Calculated properties

Within r2SCAN on r2SCAN+rVV10 geometries, the reaction Si-N + H2O → Si-OH + H-N of one molecule with one Si-N bond in hydrogenated amorphous SiCN with 39 atomic percent hydrogen (simulated as Si36N22C28H54) (at one 1.75 Å bond picked for a low transition state, with the attacked Si bonded to 1 H and 3 N, and the leaving N to 3 Si at angles of 113° and 122° to the bond) (remark: barely checked against measurements; the glass is a bond-switching model; probably about 0.2 eV too low, to judge by coupled cluster on molecules; the highest of 2 saddles) is found to have a reaction barrier measured from the free molecule and the empty glass of 0.68 eV and a transition-state energy above the molecule's lowest state beside the bond of 0.90 eV.
Within ωB97M-V//r2SCAN+rVV10, the reaction [I]* + HfCp(NMe2)3 → NMe2* + [I]Hf(C5H5)(NMe2)2 (HfCp(NMe2)3 = (cyclopentadienyl)tris(dimethylamido)hafnium) at a full inhibitor layer of iodoethane (bound by EtI → C2H5* + I*; 1.7 per nm²) on amorphous HfO2 with 6.7 OH/nm² (1.19 nm² cell) (remark: not checked against measurements; from a constrained structure, not a true saddle; one patch of a glass that a learned potential made) is found to have an apparent activation energy relative to the separated reactants of -0.02 eV and an ETS − EIS, with the adsorbed state as initial state (IS) of 1.10 eV.
Within rev-vdW-DF2//r2SCAN+rVV10, the reaction N-H* + SiPh(OMe)3 → N-SiPh(OMe)2* + MeOH (SiPh(OMe)3 = trimethoxy(phenyl)silane) on a-Si3N4 slab terminated by NH2 (4.3 nm⁻²) and NH (4.3 nm⁻²) (1.16 nm² cell) (remark: r2SCAN+rVV10 missed its lab check on barriers; its edge-sharing tetrahedra may be unusually reactive; one patch of a glass that a learned potential made; the slab has a lower form) is found to have an apparent activation energy relative to the separated reactants of 0.40 eV.
The reaction O-H* + Ru(chd)(CO)3 → O-Ru(CO)3(chd·H)* (Ru(chd)(CO)3 = tricarbonyl(1,3-cyclohexadiene)ruthenium) at a full inhibitor layer of (dimethylamino)trimethylsilane (bound by SiMe3(NMe2) + H* → SiC3H9* + C2H7N; 2.8 per nm²), less one molecule per cell, on amorphous SiO2 with 4.1 OH per nm² (1.45 nm² cell) was studied in ωB97M-V//r2SCAN+rVV10 (remark: not checked against measurements; one patch of a glass that a learned potential made; the slab has a lower form), where its apparent activation energy relative to the separated reactants equals 1.17 eV, its ETS − EIS, with the adsorbed state as initial state (IS) equals 1.93 eV, its shift of the transition-state energy by the inhibitor, inhibited less uninhibited surface, each at its best site equals 1.28 eV and its energy of the adsorbed products relative to the separated reactants equals -0.18 eV.
The reaction [C2H3O2]* + HfCp2Cl2 → Cl* + [C2H3O2]Hf(C5H5)2Cl* (HfCp2Cl2 = dichlorobis(cyclopentadienyl)hafnium) at a full inhibitor layer of acetic acid (bound by AcOH → C2H3O2* + ½ H2; 6.7 per nm²) on bare Cu(111) (1.48 nm² cell) was studied in rev-vdW-DF2//r2SCAN+rVV10 (remark: not checked against measurements; a higher saddle may lie on the way; a surface atom is drawn up, over an unknown barrier; an unconfirmed saddle), where its apparent activation energy relative to the separated reactants equals 0.82 eV and its ETS − EIS, with the adsorbed state as initial state (IS) equals 1.18 eV.
Within r2SCAN+rVV10, the reaction O-H* + AlMe2Cl → O-AlMeCl* + CH4 (first ligand exchange) on amorphous Ta2O5 with 4.7 OH/nm² (1.27 nm² cell) (remark: this method missed its lab check on barriers; one patch of a glass that a learned potential made) is found to have a TS energy vs. separated reactants of -1.64 eV and an activation energy of the reverse reaction starting from the adsorbed products of 0.70 eV.
The reaction C2H3O2* + NH3 → AcOH + NH2* at a full inhibitor layer of acetic acid (bound by AcOH → C2H3O2* + ½ H2; 7.6 per nm²) on bare Ru(0001) (1.57 nm² cell) was studied in rev-vdW-DF2//r2SCAN+rVV10 (remark: r2SCAN+rVV10 missed its lab check on layers' densities and losses), where its apparent activation energy relative to the separated reactants equals 1.00 eV, its energy of the adsorbed products relative to the separated reactants equals 0.86 eV, its ΔE, separated reactants → separated products equals 1.10 eV and its desorption energy of the gaseous by-product equals 0.25 eV.
The reaction [C2H3O2]* + WF6 → F* + [C2H3O2]WF5* at a full inhibitor layer of acetic acid (bound by AcOH + OH* → C2H3O2* + H2O; 5.4 per nm²) on amorphous Al2O3 with 7.2 OH per nm² (1.11 nm² cell) was studied in r2SCAN+rVV10 (remark: not checked against measurements; an unconfirmed saddle; one patch of a glass that a learned potential made; other bonds change too; the reference layer relaxed to a lower form; the slab has a lower form), where its apparent activation energy relative to the separated reactants equals 0.79 eV and its ETS − EIS, with the adsorbed state as initial state (IS) equals 1.35 eV.
Within rev-vdW-DF2//r2SCAN+rVV10, the reaction HfCl4 → HfCl3* + Cl* at a full inhibitor layer of butanoic acid (bound by nPrCOOH → C4H7O* + O* + ½ H2; 4.0 per nm²), less one molecule per cell, on bare W(110) (1.48 nm² cell) (remark: not checked against measurements; from a constrained structure, not a true saddle; the inhibitors move aside, over an unknown barrier) is found to have an apparent activation energy relative to the separated reactants of -2.04 eV and a shift of the transition-state energy by the inhibitor, inhibited less uninhibited surface, each at its best site of 0.58 eV.
The reaction Ru(EtCp)2 → C14H17Ru* + H* (by C-H scission; Ru(EtCp)2 = bis(ethylcyclopentadienyl)ruthenium) at a full inhibitor layer of bis(dimethylamino)dimethylsilane (bound by SiMe2(NMe2)2 → SiC6H17N2* + ½ H2; 0.7 per nm²) on clean Co(0001) surface (1.47 nm² cell) was studied in optB88-vdW//r2SCAN+rVV10 (remark: not checked against measurements; the inhibitors move aside, over an unknown barrier), where its apparent activation energy relative to the separated reactants equals -0.76 eV and its shift of the transition-state energy by the inhibitor, inhibited less uninhibited surface, each at its best site equals -0.31 eV.
The reaction Si-H + H2S → Si-SH + H2 of one molecule with one Si-H bond in amorphous SiN:H network in which H makes up 20% of the atoms (Si44N62H26 cell) (mean over 3 typical bonds) was studied in PBE0-D3(BJ) on r2SCAN+rVV10 geometries (remark: barely checked against measurements; the glass is a bond-switching model; probably about 0.2 eV too low, to judge by coupled cluster on molecules), where its reaction barrier measured from the free molecule and the empty glass equals 1.77 eV.
Within r2SCAN+rVV10, the reaction [C5H9O2]* + Ru(tmm)(CO)3 → [C5H9O2]Ru(tmm)(CO)2* + CO (Ru(tmm)(CO)3 = tricarbonyl(trimethylenemethane)ruthenium) at a full inhibitor layer of pivalic acid (bound by tBuCOOH → C5H9O2* + ½ H2; 3.9 per nm²), less one molecule per cell, on bare TiN(100) (1.78 nm² cell) (remark: not checked against measurements; from a constrained structure, not a true saddle) is found to have an apparent activation energy relative to the separated reactants of 5.20 eV and an ETS − EIS, with the adsorbed state as initial state (IS) of 5.66 eV.
The reaction Si-CH3 + NH3 → Si-NH2 + CH4 of one molecule with one Si-CH3 bond in low-k organosilicate glass (SiCOH) with a 1:1 CH3:Si ratio (Si22C22O33H66 supercell) (at one 1.84 Å bond picked for a low transition state, with the attacked Si bonded to 3 O and 1 C, and the leaving C to 3 H and 1 Si at angles of 110°, 111° and 113° to the bond) was studied in PBE0-D3(BJ) on r2SCAN+rVV10 geometries (remark: barely checked against measurements; the glass is a bond-switching model; probably about 0.2 eV too low, to judge by coupled cluster on molecules), where its reaction barrier measured from the free molecule and the empty glass equals 2.03 eV and its transition-state energy above the molecule's lowest state beside the bond equals 2.15 eV.
Within rev-vdW-DF2//r2SCAN+rVV10, the reaction Ru(tmm)(CO)3 → Ru(tmm)(CO)2* + CO (Ru(tmm)(CO)3 = tricarbonyl(trimethylenemethane)ruthenium) at a full inhibitor layer of 3-hexyne (bound by hexyne + H* → C6H11*; 3.0 per nm²) on hydroxylated m-ZrO2(-111) with 4.5 bridging OH/nm² (1.33 nm² cell) (remark: not checked against measurements; from a constrained structure, not a true saddle) is found to have an apparent activation energy relative to the separated reactants of 4.02 eV, an ETS − EIS, with the adsorbed state as initial state (IS) of 4.39 eV and a shift of the transition-state energy by the inhibitor, inhibited less uninhibited surface, each at its best site of 3.10 eV.
Within r2SCAN+rVV10, the reaction Mo(CO)6 → Mo(CO)5* + CO* at a full inhibitor layer of methanesulfonic acid (bound by MeSO3H → CH3SO3* + ½ H2; 5.9 per nm²) on clean Mo(110) surface (1.54 nm² cell) (remark: not checked against measurements; from a constrained structure, not a true saddle; the inhibitors move aside, over an unknown barrier) is found to have an apparent activation energy relative to the separated reactants of 5.81 eV, an ETS − EIS, with the adsorbed state as initial state (IS) of 6.30 eV and a shift of the transition-state energy by the inhibitor, inhibited less uninhibited surface, each at its best site of 11.12 eV.